At the r2SCAN level, Rb2LiAlF6 (No. 164) ((11-20) plane strained biaxially by -2%) shows an energy relative to the unstrained cell of 2.952 meV/atom and a mean in-plane stress, positive in tension of -1.685 GPa. According to r2SCAN, ordered Cs0.5Li0.5CuBr2 (No. 23) (ε_[100] = +0.5%, uniaxial) has an energy relative to the unstrained cell of 0.038 meV/atom and a uniaxial stress, positive in tension of 0.073 GPa. At the PBEsol level, PbCdSe2 (R-3m) (-1% uniaxial strain along [0001]) shows an energy relative to the unstrained cell of 0.425 meV/atom and a uniaxial stress, positive in tension of -0.513 GPa. At the PBEsol level, germanium dioxide (GeO2) (No. 33) (+1% strain along the [100] axis, no transverse cell relaxation) shows an energy relative to the unstrained cell of 0.203 meV/atom and a uniaxial stress, positive in tension of 0.422 GPa. At the PBEsol level, barium disulfide (BaS2) (No. 140) ((001) plane strained biaxially by +1.5%) shows an energy relative to the unstrained cell of 3.225 meV/atom and a mean in-plane stress, positive in tension of 1.334 GPa. At the r2SCAN level, Be6S5O (P31m) (+1.6% biaxial strain in the (0001) plane) shows an energy relative to the unstrained cell of 5.351 meV/atom and a mean in-plane stress, positive in tension of 4.011 GPa. According to SevenNet-l3i5 (machine-learned potential), Mn2CoGa (No. 216) (+2.4% biaxial strain parallel to (111), zero out-of-plane strain) has an energy relative to the unstrained cell of 7.759 meV/atom and a mean in-plane stress, positive in tension of 4.088 GPa. According to PET-OMat-S (machine-learned potential), LaLuCo2Si2 (No. 74) (+2.4% strain along the [100] axis, no transverse cell relaxation) (remark: doubtful: it relaxed to a cell whose proportions differ from the given one's by over 8%) has an energy relative to the unstrained cell of 5.124 meV/atom and a uniaxial stress, positive in tension of 3.465 GPa. According to PET-OMAD-S (machine-learned potential), stannite copper cadmium tin sulfide (No. 121) (ε_[001] = +1.2%, uniaxial) has an energy relative to the unstrained cell of 0.371 meV/atom and a uniaxial stress, positive in tension of 0.487 GPa. According to vdW-DF, InGaSSe2 (No. 9) ((010) plane strained biaxially by -0.5%) has an energy relative to the unstrained cell of 0.284 meV/atom and a mean in-plane stress, positive in tension of -0.282 GPa. According to PBEsol, ordered Mg0.75Cd0.25O (No. 47) (ε_[100] = +1.5%, uniaxial) has an energy relative to the unstrained cell of 1.717 meV/atom and a uniaxial stress, positive in tension of 3.482 GPa. At the GFN1-xTB (tight binding) level, boron nitride (BN) (No. 42) (applied [001]–[100] shear of +6.75%) shows an energy relative to the unstrained cell of 39.45 meV/atom and a shear stress of 20.16 GPa. At the LDA level, CsRbSn2O3 (No. 166) ((10-10) plane strained biaxially by -2.4%) shows an energy relative to the unstrained cell of 5.829 meV/atom and a mean in-plane stress, positive in tension of -1.735 GPa. At the PBEsol+D3(BJ) level, hexagonal gallium phosphide (+3.6% biaxial strain parallel to (10-10), zero out-of-plane strain) shows an energy relative to the unstrained cell of 31.92 meV/atom and a mean in-plane stress, positive in tension of 6.566 GPa. At the LDA level, CdPbF6 (No. 148) ((0001) plane strained biaxially by -1.5%) shows an energy relative to the unstrained cell of 0.865 meV/atom and a mean in-plane stress, positive in tension of -0.690 GPa. At the PET-OMat-S (machine-learned potential) level, n = 2 Ruddlesden–Popper Sr3Ti2O7 (applied [100]–[001] shear of +2.25%) shows an energy relative to the unstrained cell of 1.619 meV/atom and a shear stress of 1.752 GPa. According to PBEsol, Pb6CdSe7 (I4/mmm) (-1% biaxial strain in the (110) plane) has an energy relative to the unstrained cell of 2.585 meV/atom and a mean in-plane stress, positive in tension of -1.541 GPa. According to PET-OMAD-S (machine-learned potential), MgCdPbZnSe4 (No. 82) (ε_[110] = -1%, uniaxial) has an energy relative to the unstrained cell of 0.075 meV/atom and a uniaxial stress, positive in tension of -0.113 GPa. At the LDA level, Na3TeF (No. 221) ((001) plane strained biaxially by -1.6%) shows an energy relative to the unstrained cell of 2.581 meV/atom and a mean in-plane stress, positive in tension of -1.406 GPa. According to r2SCAN, Pb3SnS4 (C2/m) (+1.5% biaxial strain in the (001) plane) has an energy relative to the unstrained cell of 3.939 meV/atom and a mean in-plane stress, positive in tension of 1.587 GPa. At the LDA level, hexagonal gallium nitride ((11-20) plane strained biaxially by +1%) shows an energy relative to the unstrained cell of 2.828 meV/atom and a mean in-plane stress, positive in tension of 3.997 GPa. At the PBEsol level, Al6As5Sb (No. 156) ((0001) plane strained biaxially by -1.5%) shows an energy relative to the unstrained cell of 5.196 meV/atom and a mean in-plane stress, positive in tension of -2.324 GPa. At the PET-OMat-S (machine-learned potential) level, GaAl3N4 (R-3m) (+1.5% uniaxial strain along [1-100]) shows an energy relative to the unstrained cell of 2.667 meV/atom and a uniaxial stress, positive in tension of 6.437 GPa. At the PET-MAD-S 1.6 (machine-learned potential) level, B20 nickel monosilicide (No. 198) (+2.4% strain along the [001] axis, no transverse cell relaxation) shows an energy relative to the unstrained cell of 3.075 meV/atom and a uniaxial stress, positive in tension of 3.626 GPa.